Simulation summary

second transition state in the aqueous cleavage of the Si-Si bond of Si(OH)F-Si on an edge of a ten-atom cage cut from silicon and capped with H, as on a (100) face (a cluster model of silicon) by OH⁻, 3 further explicit waters, etchant at 1 mol/L, associative path; at this point: Si-Si breaks by B3LYP-D4/C-PCM -> Si-Si bond distance (bond to the leaving group) 3.004 Å, magnitude of the unstable-mode frequency 63 1/cm
α-cristobalite SiO<sub>2</sub>(101) with a surface F concentration of 4.9 × 10¹⁴ atoms/cm², etch step (*O)2SiF2 + HF(g) + HF(g) → (*O)SiF3 + *OH + HF(g) (HF breaking the Si-O back bond, with a second HF as the proton's relay; once the site has reacted with 1 HF), A<sub>cell</sub> = 1.63 nm² by r2SCAN+rVV10 (remark: this method missed its lab check on barriers) -> E<sub>a</sub> (from the adsorbed state) 0.80 eV, barrier height relative to the separated reactants 0.09 eV, activation energy of the reverse reaction starting from the adsorbed products 0.67 eV
Ga dangling bond (backed by three N) with Si in place of the Ga near the interface of SiO2 on the polar faces of GaN, Ga-face GaN(0001)/SiO<sub>2</sub>, interface no. 1, 0.7 Å on the GaN side by TASK (remark: one site in one model; the same calculation in HSE06 missed its lab check) -> trap energy E<sub>T</sub> − E<sub>V</sub> for the +2/+1 transition, with respect to the GaN valence band 1.51 eV, trap energy E<sub>T</sub> − E<sub>V</sub> for the +1/0 transition, with respect to the GaN valence band 2.68 eV
InGaZnO4 (R3m) with Si on 6.25% of the Zn sites (7.7×10²⁰ cm⁻³), crystal with Ga and Zn in separate layers, periodic array of neutral dopants, at the undoped r2SCAN lattice, site symmetry m, no spin-orbit coupling by r²SCAN (remark: not checked against measurements) -> Fermi energy referenced to the CBM (RBA, dopant-free host, same electron density) 1.415 eV, rigid-band density of states at the Fermi level of the undoped host at the same electron concentration 2.2e+21 per eV per cm³
NH<sub>2</sub>/Ru(10-15) adsorption system by RPBE//rev-vdW-DF2 (remark: the same calculation in rev-vdW-DF2 missed its lab check) -> ΔE<sub>form</sub> (ref. NH<sub>3</sub>(g) and H<sub>2</sub>(g)) -0.83 eV
amorphous InGaZnO4 of low density (5.24 g/cm³), Zn atom (bonded to 4 O at 1.92 to 2.06 Å), defect-free, quenched sample 2 by r2SCAN with semicore states (remark: such values missed their lab check; a learned potential made the glass) -> ⁶⁷Zn NMR quadrupolar coupling parameter C_Q -26.9 MHz
otherwise hydrogen-covered (110) surface of silicon, reaction SiH2CH3* + H* → SiH2* + CH4(g) (elimination from an adsorbed fragment; the group's CH3 leaves with the other site's H) at two bonded surface atoms (Ge-SiH2CH3 and Ge-H), A<sub>cell</sub> = 1.25 nm² by r2SCAN+rVV10 (remark: the path's product lies well above the lowest) -> Δμ<sub>z</sub> per cell (z outward, surface after the step minus surface before, any gaseous product removed) -0.05 e Å
AlMe3 adsorbed on Si(111), with one F on each top Si atom, coverage 0.87 per nm², intact by rev-vdW-DF2//r2SCAN+rVV10 (remark: not checked against measurements; an idealized termination) -> adsorption energy relative to ½ Al2Me6 0.11 eV
formation of adsorbed EtCp and SiH<sub>2</sub> from adsorbed cyclo[C(CH<sub>2</sub>CH<sub>3</sub>)(SiH<sub>2</sub>)CHCHCHCH] on CsCl-type RuSi(110) terminated by both ruthenium and silicon by rev-vdW-DF2 -> carbon-silicon distance in the activated complex (bond being broken) 2.86 Å, ν‡ (magnitude of the imaginary frequency, fixed slab) 118 1/cm, total net Bader charge of the adsorbed species in the TS geometry 0.11 e, zero-point energy correction to the forward activation energy -0.07 eV
a-In–Ga–Zn–O with cation ratio In:Ga:Zn = 1:3:2, O atom (bonded to 2 Ga and 1 Zn at 1.86 to 1.93 Å), non-defective cell, melt-quench realization 5 by LAK on r2SCAN geometries (remark: such values missed their lab check; a learned potential made the glass) -> nuclear quadrupole coupling constant C_Q of ¹⁷O 4.52 MHz
TiN(001)/monoclinic HfO<sub>2</sub>(010)/TiN(001) capacitor, O atom (bonded to 1 Ti at 1.79 Å and 1 Hf at 1.99 Å with an angle of 148°; bonded to the added Ti; 4.2 Å into the monoclinic HfO2(010) from the electrode's outer plane) at Ti on Hf's site (3.3 Å into the monoclinic HfO2(010) from the electrode's outer plane) in a stack by PBEsol ΔSCF on r2SCAN geometries (remark: atoms' shifts narrowly missed their lab check; one small model of the interface; the stack has a lower, rebuilt form; includes a wider rearrangement of the stack; the oxide's binding energies are probably too high) -> O 1s core-level binding energy referenced to E<sub>F</sub> and calibrated against one experimental peak 530.95 eV
amorphous Al2O3 with 7.2 OH per nm², trimethylamine adsorbed, 1.11 nm² cell by transition-state theory on optB88-vdW//r2SCAN+rVV10 (remark: not checked against measurements; one patch of a glass that a learned potential made; the slab has a lower form) -> k<sub>B</sub> T² d ln k<sub>des</sub>/dT for molecular desorption at 250 °C 1.31 eV, common logarithm of k<sub>des</sub> in s⁻¹ for the molecularly adsorbed species leaving intact at 150 °C 1.7, common logarithm of k<sub>des</sub> in s⁻¹ for the molecularly adsorbed species leaving intact at 250 °C 4.8, common logarithm of k<sub>des</sub> in s⁻¹ for the molecularly adsorbed species leaving intact at 350 °C 6.8, common logarithm of k<sub>des</sub> in s⁻¹ for the molecularly adsorbed species leaving intact at 450 °C 8.2
gaseous SiBrI3, name: bromotriiodosilane by PBE0-D3(BJ)//ωB97X-D3(BJ) (remark: not checked against measurements) -> adiabatic ionization energy (rearranged cation) 9.07 eV, vertical electron affinity (VEA) 0.87 eV, electron affinity (adiabatic) 1.79 eV, negative-ion vertical detachment energy 2.78 eV
CoSi<sub>2</sub>(111) (bare, Si-Co-Si termination), surface Co atom (bonded to 7 Si, and to Se of the adsorbate; 0.4 Å below the adsorbate-free surface's top heavy atom) beside intact adsorbed H2Se, θ = 0.91 nm⁻² by RPBE ΔSCF on r2SCAN+rVV10 geometries (remark: its lab check passed, but had no case like this; its calibration, in a metal, may not carry over; at best metastable, as a reacted form is lower) -> Co 2p3/2 core-level binding energy relative to E<sub>F</sub> (calibrated against one experimental peak) 778.41 eV
initially bare TiN(111), ending in Ti, after replacing 3.2 N per nm² by 3 Cl each, removal of one surface atom as TiCl4(g), 0.93 nm² slab cell by RPBE//r2SCAN+rVV10 (remark: not checked against measurements; an upper bound; r2SCAN+rVV10's magnetism here may be an artefact) -> lowest removal energy found among the sites, with any ligands supplied by the surface 4.52 eV
S–Cd pair (neutral atoms, isolated), ΔE = E<sub>pair</sub> − ΣE_atom, lowest electronic state identified by scalar-relativistic LDA (remark: not checked against measurements) -> V(r = 2 Å) -1.498 eV, V(r = 2.2 Å) -1.917 eV
the gas-phase abstraction SiHCl3 + H → SiCl3 + H2 by PBE0-D3(BJ)//ωB97X-D3(BJ) (remark: the same calculation in ωB97M-V missed its lab check on activation energies) -> enthalpy of activation at 298 K (doublet pathway, from separated reactants) -0.1 kJ/mol
SiC (silicon carbide) (space group P6<sub>3</sub>mc), vanadium on the silicon sublattice at the Si core of a basal 30° Shockley partial, 4H polytype, Burgers vector 1/3⟨1-100⟩, line along ⟨11-20⟩, glide plane (0001), core structure: glide set, with its core atoms paired along the line, one defect per 12.3 Å of line by r²SCAN -> nearest-neighbour distance of V in the bulk, charge state 0 1.96 Å, Lowdin charge of V, bulk defect in charge state 0 1.13 e, Hirshfeld magnetic moment of V in the bulk in charge state 0 0.92 Bohr magnetons, ΔV<sub>rel</sub> (bulk, q = 0) 3.9 Å3
CNH<sub>2</sub>(ads) → CNH(ads) + H(ads) on Si-terminated NbSi<sub>2</sub>(10-12) by rev-vdW-DF2 (remark: the surface itself rearranges) -> nitrogen-hydrogen distance in the activated complex (bond being broken) 1.47 Å, ν‡ (magnitude of the imaginary frequency, fixed slab) 1376 1/cm, total net Bader charge of the adsorbed species in the TS geometry -1.37 e, zero-point energy correction to the forward activation energy -0.23 eV
trivalent silicon defect bonded to three oxygen atoms near the interface of SiO<sub>2</sub> on the polar faces of 4H-SiC, 4.6 Å into the amorphous SiO2 from interface 1, the Si face, (0001), of 4H-SiC against SiO2, total charge 0, reaction: Si• + HF → Si-F + H by RPBE (remark: one path at one site in one model; the released atom ends up bonded, not free; an end point may not be fully relaxed; more than one step, with one saddle converged; not checked against measurements) -> E<sub>TS</sub> relative to neutral DB + HF(g) 0.92 eV
gaseous Rh(iPr-amd)(CO), name: carbonyl(N,N'-diisopropylacetamidinato)rhodium by PBE0-D3(BJ)//ωB97X-D3(BJ) (remark: not checked against measurements) -> VIE 6.90 eV, AIE 6.61 eV, vertical electron affinity (VEA) 0.72 eV, electron affinity (adiabatic) 1.20 eV, negative-ion vertical detachment energy 1.71 eV
one N atom replacing one O atom in amorphous In-Ga-Zn oxide (In:Ga:Zn atomic ratio 3:1:2), host O site with Ga/Zn/In/In neighbours originally at 1.88/2.01/2.10/2.16 Å, E<sub>F</sub> at CB minimum, w.r.t. ½N<sub>2</sub> and ½O<sub>2</sub> by HSE (remark: a learned potential made the glass; not checked against measurements, and a related check on crystals missed; a single hole may be bound too weakly; one site in one model; may include the glass's own relaxation) -> charged-state formation energy (q = 0) 4.68 eV
monoclinic zirconia (space group P2<sub>1</sub>/c), point defect V<sub>Zr</sub>, charge -3, spin 1/2, about C1 symmetry, nucleus: Zr with 7 O at 2.07 to 2.25 Å, 3.2 Å from the atom with the most spin by PBEsol on HSE06 geometries (remark: this charge is never the stable one; the isotropic part lacks core polarization) -> ⁹¹Zr anisotropic hyperfine coupling constant b (A∥ = a + 2b) -0.11 MHz
w-AlN with 6.25% Si and 2.08% compensating vacancies on the cation sublattice, (0001) film, ε<sub>xx</sub> = ε<sub>yy</sub> = -2%, single SQS cell (Al<sub>44</sub>Si<sub>3</sub>N<sub>48</sub>) by GGA-PBEsol (remark: not checked against measurements) -> cell parameter a 3.042 Å, unit-cell dimension along the c axis 5.033 Å